| Compound | Case | Theory | Remark | Shift on doping of the fourth-lowest level into which the valence band edge splits (minority spin) [eV] | Spectral weight of the fourth-lowest level into which the valence band edge splits (minority spin) [%] |
|---|---|---|---|---|---|
| InAlP2 (P-4m2) with Ge on 6.25% of the P sites (1.4×10²¹ cm⁻³) | ordered alloy, periodic array of neutral dopants, at the undoped r2SCAN lattice, no spin-orbit coupling | r2SCAN | not checked against measurements | 0.486 | 33 |